We ran DFT (PBE) on the (110) lithium metagallate surface [P4/mmm] (film 4.2 angstroms in thickness) and found that its E_surf is 0.23 J/m².
When a neutral Ge monovacancy in SiGe [C2/c] (64-atom supercell, Si-rich conditions) is calculated with PET-OMat-S (machine-learned potential), the E_form is 3.07 eV.
When β-gallium sesquioxide [C2/m] is calculated with DFT-LDA, the computed direct band gap is 2.475 eV. Measurements on it find a smallest direct gap of 4.9 eV (β, ARPES).
When the (0001) bismuth sesquioxide surface [R3̄c] (film 6.9 angstroms in thickness) is calculated with DFT (PBEsol), the E_surf is 0.47 J/m².
We ran rev-vdW-DF2 on Sb substituting for Te in NbWS3Te [P3m1] (under +0.8% of biaxial strain in the (0001) plane (on the ordered crystal's own axes), 1 in 4) and found that its substitutional energy is 1.09 eV.
When the (100) vanadium(IV) sulfide surface [P4₂/mnm] (film 14.2 angstroms in thickness) is calculated with DFT (PBEsol), the work function is 5.77 eV.
We ran DFT (PBE) on the (100) CaAg surface [Cmcm] (film 8.2 angstroms in thickness) and found that its mean nearest-neighbor separation is 2.985 Å, its slab thickness d between the centres of the outermost atoms is 5.932 Å and its minimum interatomic distance is 2.846 Å.
When Al₂PAs [Pm] is calculated with GFN1-xTB (tight binding), the bulk modulus B is 69 GPa.
We ran r2SCAN meta-GGA on Se on the S site in zirconium sulfocarbide MAX phase (1-in-8 replacement) and found that its unit-cell parameter a is 3.436 Å, its c-axis lattice parameter is 12.25 Å, its average distance from the dopant site to its 6 nearest neighbors is 2.740 Å and its relative change in mean atomic volume is 0.832 %.
When Ge₅SiN₈ [I4̄] is calculated with DFT-LDA, the orientationally averaged electronic relative permittivity ε_r,∞ is 5.403 and the long-wavelength index of refraction (isotropic average) is 2.324.
When a freestanding sheet of alpha-mercury diiodide (number of layers: 1) is calculated with r2SCAN+D4, the ionization potential (IP) is 6.42 eV.
We ran r2SCAN+rVV10 on the (010) TaNbP₂ surface [Cm] (film 6.7 angstroms in thickness) (remark: doubtful: it includes the strain energy of another functional's geometry) and found that its E_surf is 3.01 J/m².
When SnGeSi₆O₁₆ [C2/m] is calculated with r2SCAN meta-GGA, the conduction-band effective mass is 0.44 m0.
When LiNbO3-type manganese metatitanate is calculated with DFT (PBE) (remark: not the ground state), the unit-cell parameter a is 5.207 Å, the c-axis lattice parameter is 13.97 Å, the density is 4.582 g/cm³, the mean nearest-neighbor separation is 1.917 Å and the avg. distance from Mn to its 6 NNs is 2.181 Å. Measurements on MnTiO3 (R3c) find a = 5.205, c = 13.699 Å (II, 298 K) and a density of 4.68 g/cm³ (LiNbO3 structure (MnTiO3-II)).
When Ta₃Ti [Cmmm] is calculated with PET-MAD-S 1.6 (machine-learned potential), the average volume per atom is 17.9 A^3/atom.
We ran PW91 on a neutral Cd monovacancy (site 5 of 6) in Cd₃S₂Se [Cm] (supercell size: 36 atoms, reference: pure elements) (remark: doubtful: it includes the strain energy of another functional's geometry) and found that its E_form is 3.39 eV.
When Li₂TaNbO₆ [R3] is calculated with WC, the computed VBM–CBM gap is 3.54 eV.
We ran optB88-vdW on the (100) surface of Ti3NbN4 [I4/mmm] (10.7 Å film) and found that its electronic DOS in a window of about ±0.2 eV centered on the Fermi energy is 0.444 states/eV per atom.
We ran DFT (PBE) on cubic K₂AgSbCl₆ and found that its conduction-band effective mass is 0.36 m0.
We ran MACE-MPA-0 (machine-learned potential) on Zr₆FeTe₂ [P6̄2m] and found that its average volume per atom is 21.2 A^3/atom.
When Ge on the Ga site (site 4 of 5) in Ga₂PSb [P4̄m2] (12.5% Ge substitution) is calculated with DFT (PBEsol), the computed occupied-unoccupied gap is 0.000 eV.
We ran AM05 on Sr4Hf4Pb4BiAs [P1] and found that its computed VBM–CBM gap is 0.00 eV.
We ran HSE03 on a neutral Ca-on-Li antisite defect in LiCaN [Pnma] (supercell size: 24 atoms) (remark: doubtful: the moment doesn't fit the electron count, so bands are partly filled on this k-mesh) and found that its computed largest energy gap near the Fermi level is 2.013 eV, its computed occupied-unoccupied gap is 0.000 eV, its total spin moment per cell is 0.750 μB and its highest spin moment of any atom is 0.043 μB.
We ran LAK on the (010) surface of demicheleite-(I) (BiSI) [Pnma] (8.4 Å film) and found that its ionization potential (IP) is 6.32 eV. Measurements on BiSI (Pnma) find an ionisation energy of 6.1 eV (approximate, BiOI contamination on sample surface).
We ran DFT-LDA on a freestanding sheet of MgSn₂GeO₄ [Pm] (number of layers: 1) (remark: doubtful: it includes the strain energy of another functional's geometry) and found that its enthalpy of formation is -1.68 eV/atom.
When a neutral O monovacancy in manganous oxide [R3̄m] (supercell size: 28 atoms) is calculated with DFT (PBEsol), the total spin moment per cell is 0.000 μB and the highest spin moment of any atom is 3.952 μB.
When a neutral native As interstitial in cadmium diarsenide [I4₁22] (supercell size: 24 atoms) is calculated with r2SCAN meta-GGA, the displacement d_max of the most displaced host atom is 0.929 Å.
When the (010) MgCdZn₂O₄ surface [Amm2] (film 12.0 angstroms in thickness) is calculated with CHGNet 0.3.0+D3(BJ) (machine-learned potential), the E_surf is 2.00 J/m².
We ran DFT (PBEsol) on Lu substituting for Ta in TaSi4C5 [P3m1] (1 in 4) and found that its electronic DOS in a window of about ±0.4 eV centered on the Fermi energy is 0.159 states/eV per atom.
We ran PBE+D3 on a freestanding sheet of beta-gallium monosulfide [P6₃/mmc] (number of layers: 1) and found that its computed direct band gap is 2.550 eV. In the lab, bulk GaS (hexagonal layered, P63/mmc) shows a smallest direct gap of 3.1 eV.
We ran r2SCAN meta-GGA on the (010) surface of MgCdZn2S4 [Cm] (5.9 Å film) and found that its E_vac − E_CBM is 3.34 eV.
When In at a substitutional site in molybdenum (1-in-32 replacement) is calculated with r2SCAN meta-GGA, the electronic DOS in a window of about ±0.4 eV centered on the Fermi energy is 0.562 states/eV per atom.